Simulation summary

Within r2SCAN, ordered Sr$_{0.5}$Ca$_{0.5}$HfO$_3$ (space group #44) is found to have an E$_f$ of -3.63 eV atom⁻¹. PtZnGa (space group Pnma) was studied in MS2, where its E$_f$ equals -0.52 eV atom⁻¹. Within r2SCAN, Zr15VSi16 (space group Cm) is found to have an E$_f$ of -0.92 eV atom⁻¹. GaBa$_3$O (space group #221) was studied in r2SCAN, where its E$_f$ equals -1.29 eV atom⁻¹. Sn$_{16}$Zn$_{15}$AgSb$_{32}$ (space group #81) was studied in PBEsol, where its E$_f$ equals 0.00 eV atom⁻¹. InAgLiF$_5$ (space group #15) was studied in r²SCAN+rVV10, where its E$_f$ equals -2.50 eV atom⁻¹. BaNi$_3$V$_2$O$_{10}$H$_2$ (space group #166) was studied in r²SCAN+U, where its E$_f$ equals -2.01 eV atom⁻¹. InSbSe (space group #11) was studied in r²SCAN+rVV10, where its E$_f$ equals -0.42 eV atom⁻¹. Within r2SCAN, U2Tc (space group Cmmm) is found to have an E$_f$ of 0.03 eV atom⁻¹. Within r2SCAN, CaGaAlSe4 (space group P4/nbm) is found to have an E$_f$ of -1.28 eV atom⁻¹. ZnTi$_3$B$_4$ (space group #187) was studied in r2SCAN, where its E$_f$ equals -0.84 eV atom⁻¹. Within r2SCAN, Nb$_{15}$MgN$_{20}$ (space group #8) (spin polarisation off) is found to have an E$_f$ of -1.22 eV atom⁻¹. Within r2SCAN, V3PN (space group Cmcm) is found to have an E$_f$ of -1.05 eV atom⁻¹. Li$_2$GeTeO$_6$ (space group #146) was studied in r2SCAN, where its E$_f$ equals -1.74 eV atom⁻¹. CuRbTe$_3$ (space group #2) was studied in r2SCAN, where its E$_f$ equals -0.44 eV atom⁻¹. NbSc$_{12}$Bi$_{11}$O$_{48}$ (space group #5) was studied in r²SCANh, where its E$_f$ equals -2.23 eV atom⁻¹. MoP4 (space group C2/c) was studied in PBEsol, where its E$_f$ equals -0.42 eV atom⁻¹. Ca2Pd2Bi (space group Fdd2) was studied in r2SCAN, where its E$_f$ equals -0.73 eV atom⁻¹. Ga$_{16}$FeBi$_7$S$_{32}$ (space group #79) was studied in r2SCAN, where its E$_f$ equals -0.69 eV atom⁻¹. Li$_4$GeS$_4$ (space group #62) was studied in r²SCAN+rVV10, where its E$_f$ equals -1.21 eV atom⁻¹. ordered Cd$_{0.75}$Zn$_{0.25}$S (space group #31) was studied in r2SCAN, where its E$_f$ equals -0.85 eV atom⁻¹. Within r²SCAN+rVV10, sulvanite-type TaCu$_3$Te$_4$ is found to have an E$_f$ of -0.29 eV atom⁻¹. Measurements on Ni2Ge (Pnma) find a formation enthalpy of -110.1 kJ/mol. Within r2SCAN, Ni2Ge (space group P63/mmc) is found to have an E$_f$ of -0.23 eV atom⁻¹. Mo$_6$InSe$_4$S$_4$ (space group #1) was studied in r²SCAN+rVV10, where its E$_f$ equals -0.69 eV atom⁻¹. CuPd$_5$Mn$_2$ (space group #139) was studied in r2SCAN, where its E$_f$ equals -0.35 eV atom⁻¹. ordered BaZr$_{0.75}$Ti$_{0.25}$O$_3$ (space group #123) was studied in HSE06, where its E$_f$ equals -3.36 eV atom⁻¹. MgSr (space group #221) was studied in r2SCAN, where its E$_f$ equals -0.05 eV atom⁻¹. Within r2SCAN, SnCuPd$_2$ (space group #51) is found to have an E$_f$ of -0.32 eV atom⁻¹. Within r2SCAN, Zr$_{12}$Mg$_4$N$_{15}$ (space group #229) (spin polarisation off) is found to have an E$_f$ of -1.75 eV atom⁻¹. Pd$_3$Ca$_2$ (space group #64) was studied in r2SCAN, where its E$_f$ equals -0.69 eV atom⁻¹. BeMgSi$_2$P$_4$ (space group #121) was studied in r²SCAN+rVV10, where its E$_f$ equals -0.41 eV atom⁻¹. Within r²SCAN+rVV10, Pb2SeI2 (space group R-3m) is found to have an E$_f$ of -0.70 eV atom⁻¹.